Computed values

| Crystal | Space group | System | Functional | Remark | Result |
|---|---|---|---|---|---|
| Sr2Au2MgO2Se2 | I4/mmm | - | GGA-PBEsol | without LO-TO splitting | highest Γ-point phonon frequency 513 cm⁻¹ |
| KBaP | F-43m | - | MACE-MPA-0 (machine-learned potential) | - | average volume per atom 37 Å³ per atom |
| Sc2ZnSnO6 | R3 | +1% [0001] uniaxial strain | GW (G₀W₀@r2SCAN) | - | calculated E_g (direct) 5.113 eV |
| LaTeO3F | P-1 | +0.5% [100] uniaxial strain | HSE | - | calculated bandgap energy 5.1 eV |